DFT results

Crystal  System  Theory  Remark  Adiabatic ionization energy [eV]
gaseous Sn(allyl)Cl3  name: (allyl)trichlorotin  r²SCAN-D4//ωB97X-D3(BJ)  not checked against measurements  8.80